Ru(10$\bar{1}$0) + 4.4 I/nm² (adsorbed on the bare surface), removal of one surface atom as RuI3(g), lateral cell area of 0.92 nm²
functional: r2SCAN+rVV10
remark: not checked against measurements; an upper bound; r2SCAN+rVV10's magnetism here may be an artefact
energy of removal at the most favourable site found, using surface ligands where any are needed: 10.85 eV

Rh(100) + 27.9 H/nm² (adsorbed on the bare surface), removal of one surface atom as Rh(g), lateral cell area of 1.15 nm²
functional: RPBE//r2SCAN+rVV10
remark: not checked against measurements; an upper bound; r2SCAN+rVV10's magnetism here may be an artefact
energy of removal at the most favourable site found, using surface ligands where any are needed: 6.63 eV

clean TiO$_2$-terminated tetragonal SrTiO$_3$(001) surface after substitution of 5.0 O nm⁻² by 2 Cl each, removal of one surface atom as SrCl2(g), lateral cell area of 1.21 nm²
functional: HSE06//r2SCAN+rVV10
remark: not checked against measurements; a rebuilt layer, which a real surface needn't reach; an upper bound
energy of removal at the most favourable site found, using surface ligands where any are needed: 4.37 eV

pristine (2×2) adatom–rest-atom Si(111) slab after HCl adsorption at 7.8 per nm², removal of one surface atom as SiCl3(g), lateral cell area of 1.53 nm²
functional: r2SCAN+rVV10
remark: not checked against measurements; a rebuilt layer, which a real surface needn't reach; an upper bound
energy of removal at the most favourable site found, using surface ligands where any are needed: 2.67 eV

Pd(100) + 9.9 Cl/nm² (adsorbed on the bare surface), removal of one surface atom as Pd(g), lateral cell area of 1.21 nm²
functional: rev-vdW-DF2//r2SCAN+rVV10
remark: not checked against measurements; an upper bound; its electronic state is in doubt; r2SCAN+rVV10's magnetism here may be an artefact
energy of removal at the most favourable site found, using surface ligands where any are needed: 4.15 eV

initially bare Au(111), after adsorbing 6.9 O per nm², removal of one surface atom as Au(g), 0.87 nm² cell
functional: rev-vdW-DF2//r2SCAN+rVV10
remark: not checked against measurements; a rebuilt layer, which a real surface needn't reach; an upper bound
energy of removal at the most favourable site found, using surface ligands where any are needed: 3.92 eV

initially bare bixbyite Y2O3(111), after adsorbing 9.3 HCl per nm², removal of one surface atom as H2O(g), 1.94 nm² cell
functional: HSE06//r2SCAN+rVV10
remark: not checked against measurements; a rebuilt layer, which a real surface needn't reach; an upper bound
energy of removal at the most favourable site found, using surface ligands where any are needed: 0.70 eV

initially bare 4H-SiC(11$\bar{2}$0) after adsorption of 14.9 H per nm², removal of one surface atom as SiH(g), lateral cell area of 1.07 nm²
functional: HSE06//r2SCAN+rVV10
remark: not checked against measurements; an upper bound
energy of removal at the most favourable site found, using surface ligands where any are needed: 9.32 eV

clean Si$_{0.5}$Ge$_{0.5}$(100)-p(2×2) with asymmetric dimers after uptake of 19.6 O/nm², removal of one surface atom as Ge(g), lateral cell area of 1.23 nm²
functional: r2SCAN+rVV10
remark: not checked against measurements; a rebuilt layer, which a real surface needn't reach; an upper bound; one random arrangement of the alloy
energy of removal at the most favourable site found, using surface ligands where any are needed: 4.10 eV

initially bare Ag(111), after adsorbing 13.9 N per nm², removal of one surface atom as Ag(g), 0.86 nm² cell
functional: r2SCAN+rVV10
remark: not checked against measurements; a rebuilt layer, which a real surface needn't reach; an upper bound; the slab may be too thin
energy of removal at the most favourable site found, using surface ligands where any are needed: 3.89 eV

F/c-TaN(100) (cubic phase) with 15.6 F atoms nm⁻² adsorbed on the originally clean surface, removal of one surface atom as TaF(g), lateral cell area of 0.77 nm²
functional: r2SCAN+rVV10
remark: not checked against measurements; a rebuilt layer, which a real surface needn't reach; an upper bound; r2SCAN+rVV10's magnetism here may be an artefact; the slab may be too thin; the starting surface has a lower form
energy of removal at the most favourable site found, using surface ligands where any are needed: 8.22 eV

Cl-capped Ge(111) (Cl:Ge = 1:1 in the top layer) carrying 21.7 adsorbed O per nm², removal of one surface atom as GeCl2(g), lateral cell area of 1.25 nm²
functional: rev-vdW-DF2//r2SCAN+rVV10
remark: not checked against measurements; a rebuilt layer, which a real surface needn't reach; an upper bound
energy of removal at the most favourable site found, using surface ligands where any are needed: 4.60 eV

Br-adsorbed GaAs(110) (θ = 5.9 Br/nm², initially adsorbate-free surface), removal of one surface atom as GaBr(g), lateral cell area of 1.35 nm²
functional: HSE06//r2SCAN+rVV10
remark: not checked against measurements; a rebuilt layer, which a real surface needn't reach; an upper bound
energy of removal at the most favourable site found, using surface ligands where any are needed: 2.04 eV

fluorinated (110) surface of rutile GeO$_2$ bearing 5.6 terminal and 5.6 bridging F atoms per nm², following uptake of 1.9 HF molecules per nm², removal of one surface atom as GeF4(g), lateral cell area of 1.07 nm²
functional: RPBE//r2SCAN+rVV10
remark: not checked against measurements; an upper bound; sensitive to the slab's thickness
energy of removal at the most favourable site found, using surface ligands where any are needed: -0.11 eV

W(110) + 7.1 N/nm² (adsorbed on the bare surface), removal of one surface atom as W(g), lateral cell area of 0.85 nm²
functional: r2SCAN+rVV10
remark: not checked against measurements; an upper bound
energy of removal at the most favourable site found, using surface ligands where any are needed: 8.32 eV

Br-adsorbed InP(110) (θ = 12.2 Br/nm², initially adsorbate-free surface), removal of one surface atom as PBr3(g), lateral cell area of 1.47 nm²
functional: HSE06//r2SCAN+rVV10
remark: not checked against measurements; a rebuilt layer, which a real surface needn't reach; an upper bound
energy of removal at the most favourable site found, using surface ligands where any are needed: 2.27 eV